First-principles data

Within r2SCAN shifted to the HSE06 gap, trigonal CdF9K3Zn2 in No. 164 is found to have an absorption threshold for vertical transitions at α = 1 μm⁻¹ of 7.71 eV, a computed absorption onset relative to the band gap of 1.89 eV, an absorption threshold for vertical transitions at α = 10 μm⁻¹ of 7.98 eV, an absorption coefficient at 589 nm from direct transitions of 0.00 per μm and a maximum theoretical PV efficiency for a 0.5-micrometer-thick absorber (direct absorption only) of 0.0 %. Within r2SCAN shifted to the HSE06 gap, monoclinic CuO21P6Ta2 in No. 14 is found to have an absorption threshold for vertical transitions at α = 1 μm⁻¹ of 5.37 eV, a computed absorption onset relative to the band gap of 1.13 eV, an absorption threshold for vertical transitions at α = 10 μm⁻¹ of 6.55 eV, an absorption coefficient at 589 nm from direct transitions of 0.00 per μm and a maximum theoretical PV efficiency for a 0.5-micrometer-thick absorber (direct absorption only) of 0.0 %. Within r2SCAN shifted to the HSE06 gap, monoclinic CuO6TeTi in No. 15 is found to have an absorption threshold for vertical transitions at α = 1 μm⁻¹ of 3.65 eV, a computed absorption onset relative to the band gap of 0.18 eV, an absorption threshold for vertical transitions at α = 10 μm⁻¹ of 3.77 eV, an absorption coefficient at 589 nm from direct transitions of 0.00 per μm and a maximum theoretical PV efficiency for a 0.5-micrometer-thick absorber (direct absorption only) of 0.7 %. Ca2Te3O8 in C2/c was studied in r2SCAN shifted to the HSE06 gap, where its absorption threshold for vertical transitions at α = 1 μm⁻¹ equals 4.95 eV, its computed absorption onset relative to the band gap equals 0.00 eV, its absorption threshold for vertical transitions at α = 10 μm⁻¹ equals 5.24 eV, its absorption coefficient at 589 nm from direct transitions equals 0.00 per μm and its maximum theoretical PV efficiency for a 0.5-micrometer-thick absorber (direct absorption only) equals 0.0 %. tetragonal BaCuF4 in No. 140 was studied in r2SCAN shifted to the HSE06 gap, where its absorption threshold for vertical transitions at α = 1 μm⁻¹ equals 5.53 eV, its computed absorption onset relative to the band gap equals 0.10 eV, its absorption threshold for vertical transitions at α = 10 μm⁻¹ equals 5.55 eV, its absorption coefficient at 589 nm from direct transitions equals 0.00 per μm and its maximum theoretical PV efficiency for a 0.5-micrometer-thick absorber (direct absorption only) equals 0.0 %. Within r2SCAN shifted to the HSE06 gap, rhombohedral BiNa4S8Y3 in No. 166 is found to have an absorption threshold for vertical transitions at α = 1 μm⁻¹ of 3.65 eV, a computed absorption onset relative to the band gap of 0.49 eV, an absorption threshold for vertical transitions at α = 10 μm⁻¹ of 3.95 eV, an absorption coefficient at 589 nm from direct transitions of 0.00 per μm and a maximum theoretical PV efficiency for a 0.5-micrometer-thick absorber (direct absorption only) of 0.7 %. Within r2SCAN shifted to the HSE06 gap+SOC, orthorhombic bismuth metasilicate in No. 36 is found to have an absorption threshold for vertical transitions at α = 1 μm⁻¹ of 3.81 eV, a computed absorption onset relative to the band gap of 0.14 eV, an absorption threshold for vertical transitions at α = 10 μm⁻¹ of 4.88 eV, an absorption coefficient at 589 nm from direct transitions of 0.00 per μm and a maximum theoretical PV efficiency for a 0.5-micrometer-thick absorber (direct absorption only) of 0.3 %. Within r2SCAN+rVV10 shifted to the HSE06 gap, RbNaTiBr6 in P312 is found to have an absorption threshold for vertical transitions at α = 1 μm⁻¹ of 2.97 eV, a computed absorption onset relative to the band gap of 0.05 eV, an absorption threshold for vertical transitions at α = 10 μm⁻¹ of 3.05 eV, an absorption coefficient at 589 nm from direct transitions of 0.00 per μm and a maximum theoretical PV efficiency for a 0.5-micrometer-thick absorber (direct absorption only) of 4.8 %. Within r2SCAN shifted to the HSE06 gap+SOC, monoclinic B4O8Po in No. 15 is found to have an absorption threshold for vertical transitions at α = 1 μm⁻¹ of 4.60 eV, a computed absorption onset relative to the band gap of 0.16 eV, an absorption threshold for vertical transitions at α = 10 μm⁻¹ of 4.86 eV, an absorption coefficient at 589 nm from direct transitions of 0.00 per μm and a maximum theoretical PV efficiency for a 0.5-micrometer-thick absorber (direct absorption only) of 0.0 %. Within r2SCAN shifted to the HSE06 gap, rhombohedral AgInO8Se2 in No. 148 is found to have an absorption threshold for vertical transitions at α = 1 μm⁻¹ of 4.65 eV, a computed absorption onset relative to the band gap of 0.93 eV, an absorption threshold for vertical transitions at α = 10 μm⁻¹ of 5.49 eV, an absorption coefficient at 589 nm from direct transitions of 0.00 per μm and a maximum theoretical PV efficiency for a 0.5-micrometer-thick absorber (direct absorption only) of 0.0 %. Within r2SCAN+rVV10 shifted to the HSE06 gap, monoclinic C10H14N4S2 in No. 14 is found to have an absorption threshold for vertical transitions at α = 1 μm⁻¹ of 4.45 eV, a computed absorption onset relative to the band gap of 0.19 eV, an absorption threshold for vertical transitions at α = 10 μm⁻¹ of 4.53 eV, an absorption coefficient at 589 nm from direct transitions of 0.00 per μm and a maximum theoretical PV efficiency for a 0.5-micrometer-thick absorber (direct absorption only) of 0.0 %. triclinic C10H13NO5Rh in No. 2 was studied in r2SCAN+rVV10 shifted to the HSE06 gap, where its absorption threshold for vertical transitions at α = 1 μm⁻¹ equals 3.77 eV, its computed absorption onset relative to the band gap equals 0.02 eV, its absorption threshold for vertical transitions at α = 10 μm⁻¹ equals 3.80 eV, its absorption coefficient at 589 nm from direct transitions equals 0.00 per μm and its maximum theoretical PV efficiency for a 0.5-micrometer-thick absorber (direct absorption only) equals 0.3 %. brannerite-type magnesium metavanadate was studied in r2SCAN shifted to the HSE06 gap, where its absorption threshold for vertical transitions at α = 1 μm⁻¹ equals 4.17 eV, its computed absorption onset relative to the band gap equals 0.01 eV, its absorption threshold for vertical transitions at α = 10 μm⁻¹ equals 4.38 eV, its absorption coefficient at 589 nm from direct transitions equals 0.00 per μm and its maximum theoretical PV efficiency for a 0.5-micrometer-thick absorber (direct absorption only) equals 0.0 %. Fe-langasite Fe3O14Si2Sr3Ta was studied in r2SCAN+U shifted to the HSE06 gap, where its absorption threshold for vertical transitions at α = 1 μm⁻¹ equals 4.37 eV, its computed absorption onset relative to the band gap equals 0.26 eV, its absorption threshold for vertical transitions at α = 10 μm⁻¹ equals 4.74 eV, its absorption coefficient at 589 nm from direct transitions equals 0.00 per μm and its maximum theoretical PV efficiency for a 0.5-micrometer-thick absorber (direct absorption only) equals 0.0 %. orthorhombic F4HPu in No. 63 was studied in r2SCAN shifted to the HSE06 gap, where its absorption threshold for vertical transitions at α = 1 μm⁻¹ equals 3.54 eV, its computed absorption onset relative to the band gap equals 0.00 eV, its absorption threshold for vertical transitions at α = 10 μm⁻¹ equals 7.60 eV, its absorption coefficient at 589 nm from direct transitions equals 0.00 per μm and its maximum theoretical PV efficiency for a 0.5-micrometer-thick absorber (direct absorption only) equals 0.6 %. Within r2SCAN shifted to the HSE06 gap, orthorhombic Ca3GaN3 in No. 64 is found to have an absorption threshold for vertical transitions at α = 1 μm⁻¹ of 3.55 eV, a computed absorption onset relative to the band gap of 0.20 eV, an absorption threshold for vertical transitions at α = 10 μm⁻¹ of 3.97 eV, an absorption coefficient at 589 nm from direct transitions of 0.00 per μm and a maximum theoretical PV efficiency for a 0.5-micrometer-thick absorber (direct absorption only) of 1.1 %. monoclinic C13H10BrNO in No. 4 was studied in r2SCAN+rVV10 shifted to the HSE06 gap, where its absorption threshold for vertical transitions at α = 1 μm⁻¹ equals 3.23 eV, its computed absorption onset relative to the band gap equals 0.16 eV, its absorption threshold for vertical transitions at α = 10 μm⁻¹ equals 3.23 eV, its absorption coefficient at 589 nm from direct transitions equals 0.00 per μm and its maximum theoretical PV efficiency for a 0.5-micrometer-thick absorber (direct absorption only) equals 2.5 %. rhombohedral N8Na3Pa3U in No. 166 was studied in r2SCAN shifted to the HSE06 gap+SOC, where its absorption threshold for vertical transitions at α = 1 μm⁻¹ equals 3.13 eV, its computed absorption onset relative to the band gap equals 0.37 eV, its absorption threshold for vertical transitions at α = 10 μm⁻¹ equals 3.76 eV, its absorption coefficient at 589 nm from direct transitions equals 0.00 per μm and its maximum theoretical PV efficiency for a 0.5-micrometer-thick absorber (direct absorption only) equals 3.8 %. hexagonal K2O9Si3Ti in No. 176 was studied in r2SCAN shifted to the HSE06 gap, where its absorption threshold for vertical transitions at α = 1 μm⁻¹ equals 5.27 eV, its computed absorption onset relative to the band gap equals 0.08 eV, its absorption threshold for vertical transitions at α = 10 μm⁻¹ equals 5.42 eV, its absorption coefficient at 589 nm from direct transitions equals 0.00 per μm and its maximum theoretical PV efficiency for a 0.5-micrometer-thick absorber (direct absorption only) equals 0.0 %. Within r2SCAN shifted to the HSE06 gap, monoclinic As2O5Pb2 in No. 14 is found to have an absorption threshold for vertical transitions at α = 1 μm⁻¹ of 4.05 eV, a computed absorption onset relative to the band gap of 0.17 eV, an absorption threshold for vertical transitions at α = 10 μm⁻¹ of 4.36 eV, an absorption coefficient at 589 nm from direct transitions of 0.00 per μm and a maximum theoretical PV efficiency for a 0.5-micrometer-thick absorber (direct absorption only) of 0.0 %. monoclinic BaCoF6Li in No. 14 was studied in r2SCAN+U shifted to the HSE06 gap, where its absorption threshold for vertical transitions at α = 1 μm⁻¹ equals 4.42 eV, its computed absorption onset relative to the band gap equals 0.03 eV, its absorption threshold for vertical transitions at α = 10 μm⁻¹ equals 5.12 eV, its absorption coefficient at 589 nm from direct transitions equals 0.00 per μm and its maximum theoretical PV efficiency for a 0.5-micrometer-thick absorber (direct absorption only) equals 0.0 %. Within r2SCAN+rVV10 shifted to the HSE06 gap, triclinic C11H16Cl2N2OPdS in No. 2 is found to have an absorption threshold for vertical transitions at α = 1 μm⁻¹ of 3.55 eV, a computed absorption onset relative to the band gap of 0.03 eV, an absorption threshold for vertical transitions at α = 10 μm⁻¹ of 3.57 eV, an absorption coefficient at 589 nm from direct transitions of 0.00 per μm and a maximum theoretical PV efficiency for a 0.5-micrometer-thick absorber (direct absorption only) of 1.1 %. triclinic C8H9BrOS in No. 2 was studied in r2SCAN+rVV10 shifted to the HSE06 gap, where its absorption threshold for vertical transitions at α = 1 μm⁻¹ equals 4.50 eV, its computed absorption onset relative to the band gap equals 0.22 eV, its absorption threshold for vertical transitions at α = 10 μm⁻¹ equals 5.76 eV, its absorption coefficient at 589 nm from direct transitions equals 0.00 per μm and its maximum theoretical PV efficiency for a 0.5-micrometer-thick absorber (direct absorption only) equals 0.0 %. orthorhombic Cs2Pt3S4 in No. 69 was studied in r2SCAN+rVV10 shifted to the HSE06 gap, where its absorption threshold for vertical transitions at α = 1 μm⁻¹ equals 2.77 eV, its computed absorption onset relative to the band gap equals 0.16 eV, its absorption threshold for vertical transitions at α = 10 μm⁻¹ equals 3.08 eV, its absorption coefficient at 589 nm from direct transitions equals 0.00 per μm and its maximum theoretical PV efficiency for a 0.5-micrometer-thick absorber (direct absorption only) equals 6.9 %. triclinic sodium manganese pyrophosphate (Na2MnP2O7) in No. 2 was studied in r2SCAN+U shifted to the HSE06 gap, where its absorption threshold for vertical transitions at α = 1 μm⁻¹ equals 6.23 eV, its computed absorption onset relative to the band gap equals 0.96 eV, its absorption threshold for vertical transitions at α = 10 μm⁻¹ equals 7.52 eV, its absorption coefficient at 589 nm from direct transitions equals 0.00 per μm and its maximum theoretical PV efficiency for a 0.5-micrometer-thick absorber (direct absorption only) equals 0.0 %. Within r2SCAN+rVV10 shifted to the HSE06 gap, C8H16CuN4O2 in P-1 is found to have an absorption threshold for vertical transitions at α = 1 μm⁻¹ of 3.57 eV, a computed absorption onset relative to the band gap of 0.04 eV, an absorption threshold for vertical transitions at α = 10 μm⁻¹ of 4.54 eV, an absorption coefficient at 589 nm from direct transitions of 0.00 per μm and a maximum theoretical PV efficiency for a 0.5-micrometer-thick absorber (direct absorption only) of 0.2 %. monoclinic Ba2EuO6Pa in No. 14 was studied in r2SCAN shifted to the HSE06 gap, where its absorption threshold for vertical transitions at α = 1 μm⁻¹ equals 3.49 eV, its computed absorption onset relative to the band gap equals 0.04 eV, its absorption threshold for vertical transitions at α = 10 μm⁻¹ equals 3.57 eV, its absorption coefficient at 589 nm from direct transitions equals 0.00 per μm and its maximum theoretical PV efficiency for a 0.5-micrometer-thick absorber (direct absorption only) equals 1.1 %. Within r2SCAN shifted to the HSE06 gap, tetragonal Cl2F5Hg2Rb3 in No. 139 is found to have an absorption threshold for vertical transitions at α = 1 μm⁻¹ of 4.36 eV, a computed absorption onset relative to the band gap of 1.36 eV, an absorption threshold for vertical transitions at α = 10 μm⁻¹ of 4.77 eV, an absorption coefficient at 589 nm from direct transitions of 0.00 per μm and a maximum theoretical PV efficiency for a 0.5-micrometer-thick absorber (direct absorption only) of 0.0 %. rhombohedral Cl6Na2SrV in No. 146 was studied in r2SCAN+U+rVV10 shifted to the HSE06 gap, where its absorption threshold for vertical transitions at α = 1 μm⁻¹ equals 4.52 eV, its computed absorption onset relative to the band gap equals 0.08 eV, its absorption threshold for vertical transitions at α = 10 μm⁻¹ equals 6.93 eV, its absorption coefficient at 589 nm from direct transitions equals 0.00 per μm and its maximum theoretical PV efficiency for a 0.5-micrometer-thick absorber (direct absorption only) equals 0.0 %. Within r2SCAN shifted to the HSE06 gap, trigonal Ac3N8P2Pa in No. 164 is found to have an absorption threshold for vertical transitions at α = 1 μm⁻¹ of 3.29 eV, a computed absorption onset relative to the band gap of 0.26 eV, an absorption threshold for vertical transitions at α = 10 μm⁻¹ of 3.72 eV, an absorption coefficient at 589 nm from direct transitions of 0.00 per μm and a maximum theoretical PV efficiency for a 0.5-micrometer-thick absorber (direct absorption only) of 1.9 %. Within r2SCAN shifted to the HSE06 gap, monoclinic Cu2F8Ti in No. 12 is found to have an absorption threshold for vertical transitions at α = 1 μm⁻¹ of 4.23 eV, a computed absorption onset relative to the band gap of 0.13 eV, an absorption threshold for vertical transitions at α = 10 μm⁻¹ of 4.33 eV, an absorption coefficient at 589 nm from direct transitions of 0.00 per μm and a maximum theoretical PV efficiency for a 0.5-micrometer-thick absorber (direct absorption only) of 0.0 %. trigonal BaO6SiTe in No. 163 was studied in r2SCAN shifted to the HSE06 gap, where its absorption threshold for vertical transitions at α = 1 μm⁻¹ equals 5.74 eV, its computed absorption onset relative to the band gap equals 0.42 eV, its absorption threshold for vertical transitions at α = 10 μm⁻¹ equals 6.06 eV, its absorption coefficient at 589 nm from direct transitions equals 0.00 per μm and its maximum theoretical PV efficiency for a 0.5-micrometer-thick absorber (direct absorption only) equals 0.0 %.